MoO2Cl2 adsorbed on a full inhibitor layer of phenol (bound by phenol + OH* → C6H5O* + H2O; 4.1 per nm²) on amorphous SiO₂ with 4.1×10¹⁴ OH/cm² (1.45 nm² surface unit cell) was studied in transition-state theory on HSE06-D3(BJ)//r2SCAN+rVV10 (remark: not checked against measurements; one patch of a glass that a learned potential made; the slab has a lower form; with estimated vibrations), where its lg(k_des/s⁻¹), molecular desorption, T = 250 °C equals 11.9 and its lg(k_des/s⁻¹), molecular desorption, T = 400 °C equals 12.9.
Within r2SCAN+rVV10, the reaction HfCl4 → HfCl3* + Cl* at a full inhibitor layer of butylsilane (bound by SiH3(nBu) → SiC4H11* + ½ H2; 4.7 per nm²) on clean W(110) (1.48 nm² surface unit cell) (remark: not checked against measurements; from a constrained structure, not a true saddle; other bonds change too; the top may be a constrained point on the way into the layer) is found to have a saddle-point energy relative to the isolated reactants of 1.02 eV and a ΔE_TS = E_TS(with inhibitor) − E_TS(without inhibitor), best site on each surface of 4.04 eV.
Within r2SCAN+rVV10, the reaction O-[C3H9Si]* + InMe3 → O-InMe2* + [C3H9Si]Me (InMe3 = trimethylindium) at a full inhibitor layer of (dimethylamino)trimethylsilane (bound by SiMe3(NMe2) + H* → SiC3H9* + C2H7N; 2.7 per nm²) on amorphous Al₂O₃ with 7.2×10¹⁴ OH/cm² (1.11 nm² surface unit cell) (remark: one patch of a glass that a learned potential made; the slab has a lower form) is found to have a d_TS(Si–C), reacting atoms of 2.25 Å, a d_TS(In–O), reacting atoms of 2.17 Å, a d_TS(Si–O), reacting atoms of 1.78 Å and a d_TS(In–C), reacting atoms of 2.46 Å.
The reaction Mo(cht)(CO)2* + H2 → MoH(CO)2(cht·H)* on Cu2O(100) with 5.6 bridging OH per nm² (a model of copper's native oxide), carrying the product of Mo(cht)(CO)3 → Mo(cht)(CO)2* + CO (1.43 nm² surface unit cell) was studied in rev-vdW-DF2//r2SCAN+rVV10 (remark: not checked against measurements; the reference surface relaxed to a lower form), where its activation barrier relative to the adsorbed state equals 1.19 eV, its saddle-point energy relative to the isolated reactants equals 1.10 eV and its reaction energy from the separated reactants to the adsorbed products equals 0.57 eV.
Tetrakis(dimethylamido)hafnium adsorbed on a full inhibitor layer of (dimethylamino)trimethylsilane (bound by SiMe3(NMe2) → SiC3H9* + C2H6N*; 0.8 per nm²) on HfO₂ (amorphous, bare surface) (1.19 nm² surface unit cell) was studied in ωB97M-V//r2SCAN+rVV10 (remark: not checked against measurements; one patch of a glass that a learned potential made), where its molecular adsorption energy, E(surface + molecule) − E(surface) − E(molecule) equals -2.38 eV.
Within transition-state theory on rev-vdW-DF2//r2SCAN+rVV10, H2O adsorbed on a full inhibitor layer of butyltrihydroxysilane (bound by Si(nBu)(OH)3 + NH2* → SiC4H11O3* + NH3; 3.4 per nm²) on amorphous Si₃N₄ with 4.3 NH₂ and 4.3 NH per 100 Å² of surface (cell footprint 1.16 nm², gas pressure set to 10 Pa) (remark: r2SCAN+rVV10 missed its lab check on layers' densities and losses; one patch of a glass that a learned potential made; the slab has a lower form) is found to have a log10 of the equilibrium fractional coverage by the intact molecule at 250 °C, ignoring reactions of -7.9.
The reaction MoCl5 → MoCl4* + Cl* on Co(0001) with 1 ML of H in fcc hollow sites (cell footprint 0.84 nm², gas pressure set to 10 Pa) was studied in transition-state theory on r2SCAN+rVV10 (remark: this method missed its lab check on sticking probabilities; a product has no bond to the surface, and might desorb; another reaction may be faster; the saddle may be that of another motion), where its base-10 logarithm of the reverse rate coefficient in s⁻¹ at 250 °C equals 11.4.
Within optB88-vdW//r2SCAN+rVV10, the reaction O-[C3H9Si]* + MoCl5 → O-MoCl4* + [C3H9Si]Cl at a full inhibitor layer of (dimethylamino)trimethylsilane (bound by SiMe3(NMe2) + H* → SiC3H9* + C2H7N; 2.3 per nm²) on hydroxylated rutile SnO2(110), with 4.7 terminal OH and 4.7 bridging OH per nm² (1.29 nm² cell) (remark: not checked against measurements; from a constrained structure, not a true saddle; sensitive to the slab's thickness) is found to have a saddle-point energy relative to the isolated reactants of 2.71 eV and an activation barrier relative to the adsorbed state of 3.21 eV.
The reaction Ru(tmm)(CO)3 → Ru(tmm)(CO)2* + CO* (Ru(tmm)(CO)3 = tricarbonyl(trimethylenemethane)ruthenium) at a full inhibitor layer of pinacolborane (bound by HBpin → BC6H12O2* + ½ H2; 2.5 per nm²) on clean Ru(0001) (cell footprint 1.57 nm², gas pressure set to 10 Pa) was studied in transition-state theory on optB88-vdW//r2SCAN+rVV10 (remark: not checked against measurements; from a constrained structure, not a true saddle; the inhibitors move aside, over an unknown barrier; the top may be a constrained point on the way into the layer; with estimated vibrations), where its log k (base 10, k in s⁻¹) for the surface reaction from the adsorbed state at 250 °C equals -22.5.
The reaction [C5H7O2]* + Mo(CO)6 → [C5H7O2]Mo(CO)5* + CO at a full inhibitor layer of acetylacetone (enol) (bound by Hacac → C5H7O2* + ½ H2; 3.4 per nm²) on clean TiN(100) (1.78 nm² surface unit cell) was studied in rev-vdW-DF2//r2SCAN+rVV10 (remark: not checked against measurements; from a constrained structure, not a true saddle; its electronic state is in doubt), where its activation barrier relative to the adsorbed state equals 4.33 eV.
Within transition-state theory on rev-vdW-DF2//r2SCAN+rVV10, tricarbonyl(trimethylenemethane)ruthenium adsorbed on a full inhibitor layer of (dimethylamino)trimethylsilane (bound by SiMe3(NMe2) + H* → SiC3H9* + C2H7N; 2.8 per nm²), less one molecule per cell, on OH-terminated wurtzite ZnO(0001) with a bridging hydroxyl density of 5.6 nm⁻² (cell footprint 1.44 nm², gas pressure set to 10 Pa) (remark: not checked against measurements; the polar slab has an unscreened field; with estimated vibrations) is found to have a log10 of the equilibrium fractional coverage by the intact molecule at 250 °C, ignoring reactions of -8.1.
H2O adsorbed on a full inhibitor layer of benzenethiol (bound by PhSH → C6H5S* + ½ H2; 5.4 per nm²) on clean Cu(111) (cell footprint 1.48 nm², gas pressure set to 10 Pa) was studied in transition-state theory on optB88-vdW//r2SCAN+rVV10 (remark: r2SCAN+rVV10 missed its lab check on layers' densities and losses; includes a rearrangement of the surface), where its log10 of the equilibrium fractional coverage by the intact molecule at 250 °C, ignoring reactions equals -13.7.
Within transition-state theory on rev-vdW-DF2//r2SCAN+rVV10, the reaction [C4H9S]* + HfCl4 → Cl* + [C4H9S]HfCl3 at a full inhibitor layer of butanethiol (bound by BuSH → C4H9S* + ½ H2; 6.5 per nm²), less one molecule per cell, on clean NiAl(110) (cell footprint 0.92 nm², gas pressure set to 10 Pa) (remark: not checked against measurements; a structure isn't fully relaxed; from a constrained structure, not a true saddle; the reference layer relaxed to a lower form; the top may be a constrained point on the way into the layer; with estimated vibrations) is found to have a log k (base 10, k in s⁻¹) for the surface reaction from the adsorbed state at 250 °C of -21.5.
Si3H8 adsorbed on H-terminated Si(110) (one H per top-layer Si atom) (1.25 nm² surface unit cell) was studied in r2SCAN+rVV10 (remark: not checked against measurements), where its molecular adsorption energy, E(surface + molecule) − E(surface) − E(molecule) equals -0.33 eV.
The reaction [C6H5N]H* + Hf(NMe2)4 → [C6H5N]Hf(NMe2)3* + HNMe2 (Hf(NMe2)4 = tetrakis(dimethylamido)hafnium) at a full inhibitor layer of aniline (bound by aniline + OH* → C6H6N* + H2O; 3.3 per nm²), less one molecule per cell, on hydroxylated h-La₂O₃(0001) with 10.0 OH nm⁻² (cell footprint 1.20 nm², gas pressure set to 10 Pa) was studied in transition-state theory on HSE06-D3(BJ)//r2SCAN+rVV10 (remark: not checked against measurements; the slab has a lower form; the surface has many forms, and lower ones may exist; with estimated vibrations), where its Arrhenius activation energy referenced to the adsorbed state at 250 °C equals 1.23 eV, its log k (base 10, k in s⁻¹) for the surface reaction from the adsorbed state at 250 °C equals -1.2, its base-10 logarithm of the reverse rate coefficient in s⁻¹ at 250 °C equals 13.0 and its log10 of the fraction of impinging molecules that react at 250 °C equals -11.5.
The reaction [C4H12NSi]* + Ta(NMe2)5 → NMe2* + [C4H12NSi]Ta(NMe2)4* (Ta(NMe2)5 = pentakis(dimethylamido)tantalum) at a full inhibitor layer of bis(dimethylamino)dimethylsilane (bound by SiMe2(NMe2)2 → SiC4H12N* + C2H6N*; 1.3 per nm²) on distorted cubic TaN(100), bare (1.54 nm² surface unit cell) was studied in rev-vdW-DF2//r2SCAN+rVV10 (remark: not checked against measurements; from a constrained structure, not a true saddle; its electronic state is in doubt; the ideal slab's distortion is peculiar to this cell), where its saddle-point energy relative to the isolated reactants equals 4.99 eV and its activation barrier relative to the adsorbed state equals 5.74 eV.